DFT results

r2SCAN run on nickel disilicide (Fm-3m), Co on Ni's site near Ni on Si's site (remark: not checked against measurements; the real crystal may never be dilute in its defects; probably only metastable against splitting into two defects) finished: formation energy relative to that of Co on Si's site = -1.00 eV